1. isolated neutral Al–Ge atom pair, lowest state found, impact parameter b = 0, vs. Ecm: scalar-relativistic CCSD(T) (remark: not checked against measurements) distance of closest approach (at 1000 eV) 0.4677 Å, distance of closest approach (at 3000 eV) 0.3107 Å
2. isolated neutral Ni–Xe atom pair, lowest state found, impact parameter b = 0, vs. Ecm: scalar-relativistic LDA (remark: not checked against measurements) distance of closest approach (at 1000 eV) 0.631 Å, distance of closest approach (at 3000 eV) 0.4537 Å
3. isolated neutral Cd–Xe atom pair, lowest state found, impact parameter b = 0, vs. Ecm: scalar-relativistic CCSD(T) (remark: not checked against measurements) distance of closest approach (at 1 eV) 2.717 Å, distance of closest approach (at 3 eV) 2.319 Å, distance of closest approach (at 10 eV) 1.914 Å, distance of closest approach (at 30 eV) 1.583 Å, distance of closest approach (at 100 eV) 1.259 Å, distance of closest approach (at 300 eV) 1.002 Å
4. isolated neutral Se–Cd atom pair, lowest state found, impact parameter b = 0, vs. Ecm: scalar-relativistic Hartree-Fock (remark: not checked against measurements) distance of closest approach (at 1000 eV) 0.654 Å, distance of closest approach (at 3000 eV) 0.466 Å
5. isolated neutral Ge–Sb atom pair, lowest state found, impact parameter b = 0, vs. Ecm: scalar-relativistic CCSD(T) (remark: not checked against measurements) distance of closest approach (at 1 eV) 1.878 Å, distance of closest approach (at 3 eV) 1.794 Å, distance of closest approach (at 10 eV) 1.622 Å, distance of closest approach (at 30 eV) 1.398 Å, distance of closest approach (at 100 eV) 1.126 Å, distance of closest approach (at 300 eV) 0.896 Å
6. isolated neutral Mn–Kr atom pair, lowest state found, impact parameter b = 0, vs. Ecm: scalar-relativistic MP2 (remark: not checked against measurements) distance of closest approach (at 1 eV) 2.453 Å, distance of closest approach (at 3 eV) 2.035 Å, distance of closest approach (at 10 eV) 1.642 Å, distance of closest approach (at 30 eV) 1.331 Å, distance of closest approach (at 100 eV) 1.039 Å, distance of closest approach (at 300 eV) 0.803 Å
7. an isolated pair of neutral F and V atoms, lowest electronic state found, head-on collision, by centre-of-mass energy: scalar-relativistic CCSD(T) (remark: not checked against measurements) distance of closest approach (at 1000 eV) 0.3832 Å
8. an isolated pair of neutral S and Nb atoms, lowest electronic state found, head-on collision, by centre-of-mass energy: scalar-relativistic CCSD(T) (remark: not checked against measurements) distance of closest approach (at 1000 eV) 0.535 Å, distance of closest approach (at 3000 eV) 0.364 Å
9. isolated neutral Mn–Rb atom pair, lowest state found, impact parameter b = 0, vs. Ecm: scalar-relativistic r2SCAN (remark: not checked against measurements) distance of closest approach (at 1000 eV) 0.574 Å, distance of closest approach (at 3000 eV) 0.3963 Å
10. an isolated pair of neutral Tc and Te atoms, lowest electronic state found, head-on collision, by centre-of-mass energy: scalar-relativistic r2SCAN (remark: not checked against measurements; r2SCAN's free Tc atom has a configuration that isn't the lowest in CCSD(T)) distance of closest approach (at 1 eV) 1.943 Å, distance of closest approach (at 3 eV) 1.875 Å, distance of closest approach (at 10 eV) 1.722 Å, distance of closest approach (at 30 eV) 1.510 Å, distance of closest approach (at 100 eV) 1.229 Å
11. an isolated pair of neutral Pd and Sb atoms, lowest electronic state found, head-on collision, by centre-of-mass energy: scalar-relativistic Hartree-Fock (remark: not checked against measurements) distance of closest approach (at 1 eV) 2.133 Å, distance of closest approach (at 3 eV) 1.967 Å, distance of closest approach (at 10 eV) 1.736 Å, distance of closest approach (at 30 eV) 1.499 Å, distance of closest approach (at 100 eV) 1.232 Å, distance of closest approach (at 300 eV) 0.975 Å
12. isolated neutral Zn–Ag atom pair, lowest state found, impact parameter b = 0, vs. Ecm: scalar-relativistic LDA (remark: not checked against measurements) distance of closest approach (at 1000 eV) 0.618 Å, distance of closest approach (at 3000 eV) 0.4478 Å
13. an isolated pair of neutral Ca and Lu atoms, lowest electronic state found, head-on collision, by centre-of-mass energy: scalar-relativistic PBE0 (remark: not checked against measurements) distance of closest approach (at 1 eV) 2.392 Å, distance of closest approach (at 3 eV) 2.074 Å, distance of closest approach (at 10 eV) 1.700 Å, distance of closest approach (at 30 eV) 1.390 Å, distance of closest approach (at 100 eV) 1.079 Å, distance of closest approach (at 300 eV) 0.834 Å
14. isolated neutral C–K atom pair, lowest state found, impact parameter b = 0, vs. Ecm: scalar-relativistic MP2 (remark: not checked against measurements) distance of closest approach (at 1 eV) 1.760 Å, distance of closest approach (at 3 eV) 1.566 Å, distance of closest approach (at 10 eV) 1.227 Å, distance of closest approach (at 30 eV) 0.977 Å, distance of closest approach (at 100 eV) 0.741 Å, distance of closest approach (at 300 eV) 0.519 Å
15. isolated neutral Sb–Sb diatomic system, lowest state found, impact parameter b = 0, vs. Ecm: scalar-relativistic ωB97M-V (remark: not checked against measurements) distance of closest approach (at 1000 eV) 0.737 Å, distance of closest approach (at 3000 eV) 0.531 Å
16. isolated neutral Pd–In atom pair, lowest state found, impact parameter b = 0, vs. Ecm: scalar-relativistic Hartree-Fock (remark: not checked against measurements) distance of closest approach (at 1000 eV) 0.710 Å, distance of closest approach (at 3000 eV) 0.512 Å
17. isolated neutral Mo–Lu atom pair, lowest state found, impact parameter b = 0, vs. Ecm: scalar-relativistic LDA (remark: not checked against measurements) distance of closest approach (at 1 eV) 1.762 Å, distance of closest approach (at 3 eV) 1.693 Å, distance of closest approach (at 10 eV) 1.553 Å, distance of closest approach (at 30 eV) 1.374 Å, distance of closest approach (at 100 eV) 1.141 Å, distance of closest approach (at 300 eV) 0.925 Å
18. an isolated pair of neutral Li and Sb atoms, lowest electronic state found, head-on collision, by centre-of-mass energy: scalar-relativistic ωB97M-V (remark: not checked against measurements) distance of closest approach (at 1000 eV) 0.3345 Å, distance of closest approach (at 3000 eV) 0.202 Å
19. an isolated pair of neutral B and Br atoms, lowest electronic state found, head-on collision, by centre-of-mass energy: scalar-relativistic LDA (remark: not checked against measurements) distance of closest approach (at 1000 eV) 0.3579 Å, distance of closest approach (at 3000 eV) 0.2141 Å
20. isolated neutral O–Se atom pair, lowest state found, impact parameter b = 0, vs. Ecm: scalar-relativistic r2SCAN (remark: not checked against measurements) distance of closest approach (at 1000 eV) 0.4091 Å, distance of closest approach (at 3000 eV) 0.2637 Å
21. isolated neutral Ge–Tc atom pair, lowest state found, impact parameter b = 0, vs. Ecm: scalar-relativistic Hartree-Fock (remark: not checked against measurements) distance of closest approach (at 3000 eV) 0.4453 Å
22. an isolated pair of neutral B and S atoms, lowest electronic state found, head-on collision, by centre-of-mass energy: scalar-relativistic LDA (remark: not checked against measurements) distance of closest approach (at 1000 eV) 0.2824 Å, distance of closest approach (at 3000 eV) 0.156 Å
23. isolated neutral Ar–Cs atom pair, lowest state found, impact parameter b = 0, vs. Ecm: scalar-relativistic MP2 (remark: not checked against measurements) distance of closest approach (at 1 eV) 2.642 Å, distance of closest approach (at 3 eV) 2.313 Å, distance of closest approach (at 10 eV) 1.933 Å, distance of closest approach (at 30 eV) 1.569 Å, distance of closest approach (at 100 eV) 1.190 Å, distance of closest approach (at 300 eV) 0.877 Å
24. isolated neutral Se–Sr atom pair, lowest state found, impact parameter b = 0, vs. Ecm: scalar-relativistic CCSD(T) (remark: not checked against measurements; less sure, as one determinant describes the pair poorly) distance of closest approach (at 30 eV) 1.450 Å
25. isolated neutral F–Mo atom pair, lowest state found, impact parameter b = 0, vs. Ecm: scalar-relativistic LDA (remark: not checked against measurements) distance of closest approach (at 1000 eV) 0.454 Å, distance of closest approach (at 3000 eV) 0.2972 Å
26. isolated neutral H–Pb atom pair, lowest state found, impact parameter b = 0, vs. Ecm: scalar-relativistic Hartree-Fock (remark: not checked against measurements) distance of closest approach (at 300 eV) 0.3874 Å, distance of closest approach (at 1000 eV) 0.2305 Å, distance of closest approach (at 3000 eV) 0.1341 Å
27. isolated neutral F–S atom pair, lowest state found, impact parameter b = 0, vs. Ecm: scalar-relativistic LDA (remark: not checked against measurements) distance of closest approach (at 1 eV) 1.190 Å, distance of closest approach (at 3 eV) 1.151 Å, distance of closest approach (at 10 eV) 1.059 Å, distance of closest approach (at 30 eV) 0.925 Å, distance of closest approach (at 100 eV) 0.742 Å, distance of closest approach (at 300 eV) 0.551 Å
28. an isolated pair of neutral C and Os atoms, lowest electronic state found, head-on collision, by centre-of-mass energy: scalar-relativistic Hartree-Fock (remark: not checked against measurements) distance of closest approach (at 300 eV) 0.645 Å, distance of closest approach (at 1000 eV) 0.443 Å, distance of closest approach (at 3000 eV) 0.295 Å
29. an isolated pair of neutral He and O atoms, lowest electronic state found, head-on collision, by centre-of-mass energy: scalar-relativistic CCSD(T) (remark: not checked against measurements) distance of closest approach (at 1000 eV) 0.1226 Å, distance of closest approach (at 3000 eV) 0.0556 Å
30. isolated neutral Sc–W atom pair, lowest state found, impact parameter b = 0, vs. Ecm: scalar-relativistic Hartree-Fock (remark: not checked against measurements; lacks spin-orbit coupling, which matters here) distance of closest approach (at 10 eV) 1.621 Å, distance of closest approach (at 30 eV) 1.357 Å, distance of closest approach (at 100 eV) 1.078 Å
31. isolated neutral O–Cu atom pair, lowest state found, impact parameter b = 0, vs. Ecm: scalar-relativistic ωB97M-V (remark: not checked against measurements) distance of closest approach (at 1000 eV) 0.3863 Å, distance of closest approach (at 3000 eV) 0.2426 Å
32. isolated neutral Ru–Pt atom pair, lowest state found, impact parameter b = 0, vs. Ecm: scalar-relativistic MP2 (remark: not checked against measurements; lacks spin-orbit coupling, which matters here; far from CCSD(T), as second order isn't enough) distance of closest approach (at 1 eV) 1.774 Å, distance of closest approach (at 3 eV) 1.715 Å, distance of closest approach (at 10 eV) 1.592 Å